DFT results

formula; symmetry; system; theory; remark; surface energy [J/m²]
Tl3SeF; No. 11; (010) slab, 6.3 Å film; AM05; doubtful: it includes the strain energy of another functional's geometry; 0.2
TiTaFeCo; No. 216; (110) slab, 6.3 Å film; r²SCAN; doubtful; 2.6
ordered HgSe0.6Te0.4; No. 44; (100) slab, 8.9 Å film; r²SCAN; doubtful: the cells may differ in a second way, such as a distortion that only some of them made, so their differences needn't come from the stated change; 0.1
Ti3Ni3Ge2Si; No. 189; (10-10) slab, 5.3 Å film; BEEF-vdW; doubtful: it includes the strain energy of another functional's geometry; 2.2